Computed values

a-SiO2 (4.1 OH/nm²), reaction [C2H3O2]* + Ru(acac)3 → acac* + [C2H3O2]Ru(acac)2 (Ru(acac)3 = tris(acetylacetonato)ruthenium) at a full inhibitor layer of acetic acid (bound by AcOH + OH* → C2H3O2* + H2O; 3.4 per nm²), less one molecule per cell,, 1.45 nm² periodic slab, gas held at 10 Pa by transition-state theory on rev-vdW-DF2//r²SCAN+rVV10 (remark: not checked against measurements; crowded by its periodic images; one patch of a glass that a learned potential made; the slab has a lower form; with estimated vibrations) → log10 k_fwd (k_fwd in s⁻¹, adsorbed reactant) at 250 °C -11.4
amorphous HfO2 with 6.7 OH per nm², reaction O-[C3H9Si]* + Hf(NMe2)4 → O-Hf(NMe2)3* + [C3H9Si]NMe2 (Hf(NMe2)4 = tetrakis(dimethylamido)hafnium) at a full inhibitor layer of methoxytrimethylsilane (bound by SiMe3(OMe) + H* → SiC3H9* + CH4O; 2.5 per nm²), 1.19 nm² cell, gas at 10 Pa by transition-state theory on rev-vdW-DF2//r²SCAN+rVV10 (remark: not checked against measurements; an unconfirmed saddle; one patch of a glass that a learned potential made; other bonds change too; with estimated vibrations) → log10 k_fwd (k_fwd in s⁻¹, adsorbed reactant) at 250 °C -10.7
a-Al2O3 (7.2 OH/nm²), reaction SiMe3Cl → SiC3H9* + Cl* (SiMe3Cl = chlorotrimethylsilane), 1.11 nm² periodic slab, gas held at 10 Pa by transition-state theory on optB88-vdW//r²SCAN+rVV10 (remark: r2SCAN+rVV10 missed its lab check on sticking probabilities; one patch of a glass that a learned potential made; the slab has a lower form; with estimated vibrations) → log10 k_fwd (k_fwd in s⁻¹, adsorbed reactant) at 250 °C 2.9
W (110), bare, reaction Ru(dmbd)(CO)3 → Ru(dmbd)(CO)2* + CO* (Ru(dmbd)(CO)3 = tricarbonyl(2,3-dimethylbutadiene)ruthenium), 1.13 nm² periodic slab, gas held at 10 Pa by transition-state theory on optB88-vdW//r²SCAN+rVV10 (remark: r2SCAN+rVV10 missed its lab check on sticking probabilities) → log10 k_fwd (k_fwd in s⁻¹, adsorbed reactant) at 250 °C 9.2
non-crystalline Si3N4 with 4.3 surface NH2 and 4.3 surface NH per square nanometer, reaction EtSH → SEt* + H* (by S-H scission, opening one of the surface's Si-N bonds; EtSH = ethanethiol), 1.16 nm² periodic slab, gas held at 10 Pa by transition-state theory on rev-vdW-DF2//r²SCAN+rVV10 (remark: this method missed its lab check on sticking probabilities; its edge-sharing tetrahedra may be unusually reactive; one patch of a glass that a learned potential made; the slab has a lower form; with estimated vibrations) → log10 k_fwd (k_fwd in s⁻¹, adsorbed reactant) at 250 °C 5.0
bare Ru(0001), reaction Hf(MeCp)2Me(OMe) → C14H19HfO* + H* (by C-H scission; Hf(MeCp)2Me(OMe) = methoxo(methyl)bis(methylcyclopentadienyl)hafnium) at a full inhibitor layer of acetylacetone (enol) (bound by Hacac → C5H7O2* + ½ H2; 2.5 per nm²), 1.57 nm² cell, gas at 10 Pa by transition-state theory on optB88-vdW//r²SCAN+rVV10 (remark: not checked against measurements; with estimated vibrations) → log10 k_fwd (k_fwd in s⁻¹, adsorbed reactant) at 250 °C -6.1
Si(100)-(2×1), with one H on each dimer atom, reaction Si-H* + TiBr4 → Si-TiBr3* + HBr, 1.18 nm² cell, gas at 10 Pa by transition-state theory on HSE06-D3(BJ)//r²SCAN+rVV10 (remark: r2SCAN+rVV10 missed its lab check on sticking probabilities; with estimated vibrations) → log10 k_fwd (k_fwd in s⁻¹, adsorbed reactant) at 250 °C -1.6
Cu (111), bare, reaction [C4H9S]* + Hf(OiPr)4 → OiPr* + [C4H9S]Hf(OiPr)3 (Hf(OiPr)4 = tetraisopropoxohafnium) at a full inhibitor layer of butanethiol (bound by BuSH → C4H9S* + ½ H2; 6.1 per nm²), less one molecule per cell,, 1.48 nm² periodic slab, gas held at 10 Pa by transition-state theory on optB88-vdW//r²SCAN+rVV10 (remark: not checked against measurements; a higher saddle may lie on the way; a surface atom is drawn up, over an unknown barrier; an inhibitor lifts off the surface, over an unknown barrier; from a constrained structure, not a true saddle; the true top may be higher; with estimated vibrations) → log10 k_fwd (k_fwd in s⁻¹, adsorbed reactant) at 250 °C -12.5
hydroxylated monoclinic ZrO2(-111), with 4.5 bridging OH per nm², reaction SiMe3(NMe2) → SiMe3* + NMe2* (SiMe3(NMe2) = (dimethylamino)trimethylsilane), 1.33 nm² cell, gas at 10 Pa by transition-state theory on ωB97M-V//r²SCAN+rVV10 (remark: r2SCAN+rVV10 missed its lab check on sticking probabilities; includes a rearrangement of the surface; the saddle may be that of another motion; with estimated vibrations) → log10 k_fwd (k_fwd in s⁻¹, adsorbed reactant) at 250 °C -0.7
a-TiO2 (4.1 OH/nm²), reaction Ru(tmm)(CO)3 → Ru(tmm)(CO)2* + CO (Ru(tmm)(CO)3 = tricarbonyl(trimethylenemethane)ruthenium) at a full inhibitor layer of butanethiol (bound by BuSH + OH* → C4H9S* + H2O; 2.7 per nm²), 1.46 nm² periodic slab, gas held at 10 Pa by transition-state theory on HSE06-D3(BJ)//r²SCAN+rVV10 (remark: not checked against measurements; one patch of a glass that a learned potential made; with estimated vibrations) → log10 k_fwd (k_fwd in s⁻¹, adsorbed reactant) at 250 °C -6.8